{"formula": "ordered SnSe1.5S0.5", "case": "2D sheet", "xc": "LAK", "ionization potential (IP) [eV]": 6.53}
{"formula": "BiAsSeTe2", "case": "sheet", "xc": "PBE", "ionization potential (IP) [eV]": 5.02}
{"formula": "tungsten(IV) oxide", "case": "2D sheet", "xc": "HSE06", "ionization potential (IP) [eV]": 6.96}
{"formula": "indium(II) sulfide", "case": "2D sheet, -0.8% uniaxial strain in its plane, at right angles to a shortest lattice vector", "xc": "PBE", "ionization potential (IP) [eV]": 6.38}
{"formula": "SbI3", "case": "sheet, -0.8% biaxial strain in its plane", "xc": "LDA", "ionization potential (IP) [eV]": 6.01}
{"formula": "WSSe", "case": "sheet, +2% biaxial strain in its plane", "xc": "HSE03", "remark": "doubtful", "ionization potential (IP) [eV]": 5.32}
{"formula": "ordered W0.5Mo0.5Se2", "case": "2D sheet", "xc": "MS2", "ionization potential (IP) [eV]": 5.41}
{"formula": "ZrPtS2Se2", "case": "sheet, +4.5% uniaxial strain along a shortest lattice vector", "xc": "HSE06@PBE", "remark": "doubtful", "ionization potential (IP) [eV]": 6.29}
{"formula": "SnGeSb4Te8", "case": "2D sheet", "xc": "rSCAN", "remark": "doubtful", "ionization potential (IP) [eV]": 5.28}
{"formula": "HgGeBr6", "case": "2D sheet", "xc": "PBEsol", "ionization potential (IP) [eV]": 6.77}
{"formula": "platinum disulphide", "case": "2D sheet", "xc": "PBEsol", "ionization potential (IP) [eV]": 6.36}
{"formula": "ZrNBr", "case": "sheet", "xc": "LDA", "ionization potential (IP) [eV]": 6.57}
{"formula": "gallium monosulfide", "case": "2D sheet", "xc": "HSE06@PBE", "ionization potential (IP) [eV]": 6.77}
{"formula": "Sn2Ge2Se5S3", "case": "2D sheet", "xc": "PBE", "remark": "doubtful", "ionization potential (IP) [eV]": 5.85}
{"formula": "WSeTe", "case": "2D sheet, +2.4% biaxial strain in its plane", "xc": "PBEsol", "remark": "doubtful", "ionization potential (IP) [eV]": 5.41}
{"formula": "ZrSSe", "case": "2D sheet, +2% biaxial strain in its plane", "xc": "PBEsol", "remark": "doubtful", "ionization potential (IP) [eV]": 5.99}
{"formula": "ZrSeTe", "case": "2D sheet", "xc": "PBEsol", "remark": "doubtful", "ionization potential (IP) [eV]": 5.45}
{"formula": "Hf4P2Se3OCl2", "case": "2D sheet", "xc": "PBE", "remark": "doubtful", "ionization potential (IP) [eV]": 5.22}
{"formula": "GeAs2STe3", "case": "sheet", "xc": "PBE", "remark": "doubtful", "ionization potential (IP) [eV]": 4.38}
{"formula": "B3P2N", "case": "2D sheet", "xc": "PBE", "ionization potential (IP) [eV]": 4.59}
{"formula": "InGaS2", "case": "sheet", "xc": "PBE0@PBE", "ionization potential (IP) [eV]": 7.19}
{"formula": "germanium monophosphide", "case": "2D sheet", "xc": "HSE06@PBE", "ionization potential (IP) [eV]": 5.96}
{"formula": "ZrSnS2Se2", "case": "2D sheet", "xc": "HSE06", "remark": "doubtful", "ionization potential (IP) [eV]": 6.70}
{"formula": "tin zinc sulfide SnZnS2", "case": "2D sheet", "xc": "PBE0@PBE", "remark": "doubtful", "ionization potential (IP) [eV]": 7.20}
{"formula": "molybdenum(IV) selenide", "case": "2D sheet, +2% uniaxial strain in its plane, at right angles to a shortest lattice vector, other dimensions held", "xc": "PBEsol", "ionization potential (IP) [eV]": 5.41}
{"formula": "ordered Sc2Se0.5S2.5", "case": "2D sheet", "xc": "rev-vdW-DF2", "remark": "doubtful", "ionization potential (IP) [eV]": 6.66}
{"formula": "SnGeSeTe", "case": "2D sheet", "xc": "LDA", "remark": "doubtful", "ionization potential (IP) [eV]": 5.11}
{"formula": "molybdic oxide", "case": "2D sheet, +0.75% biaxial strain in its plane", "xc": "PBE0@PBE", "ionization potential (IP) [eV]": 10.02}
{"formula": "BiSbSe3", "case": "sheet", "xc": "PBE0@PBE", "ionization potential (IP) [eV]": 6.10}
{"formula": "aluminium nitride", "case": "2D sheet", "xc": "HSE06@PBE", "ionization potential (IP) [eV]": 6.22}
{"formula": "copper indium disulfide", "case": "2D sheet", "xc": "PBEsol+D3(BJ)", "ionization potential (IP) [eV]": 5.63}
{"formula": "As2Sb2SeTe5", "case": "2D sheet", "xc": "PBE", "remark": "doubtful", "ionization potential (IP) [eV]": 4.58}